Computed values

Compound  Symmetry  Case  Method  Average outward displacement of the defect's nearest neighbors [Å]  Maximum host-atom displacement [Å]
LaCoNi  #187  neutral antisite Co on the La sublattice (Co_La), supercell size: 24 atoms  PBEsol  -0.080  0.227
NiV2O6  #15  neutral vacancy on the vanadium sublattice (v_V), supercell size: 36 atoms  HSE06  0.296  0.393
YNi2Al3  #191  neutral vacancy on the Al sublattice (V_Al) (site 1 of 2), supercell size: 36 atoms  r2SCAN  -0.021  0.081
Ca3Au9Sn2  #12  neutral antisite Au on the Sn sublattice (Au_Sn), supercell size: 28 atoms  r2SCAN  -0.008  0.116